We ran r2SCAN+rVV10 on polar orthorhombic (Pca21) Hf₀.₅Zr₀.₅O₂ with Y on 12.5% of the cation sites and compensating vacancies on 3.12% of the O sites (lattice-matched to the polar phase's (111) plane under 0% biaxial strain, own minimum-energy orientation, cation disorder from a single Hf₁₄Zr₁₄Y₄O₆₂ SQS) and found that its mean Bader charge on Y atoms is 2.25 e, its mean Bader charge on Hf atoms is 2.72 e, its mean Bader charge on Zr atoms is 2.68 e and its mean Bader charge on O atoms is -1.37 e.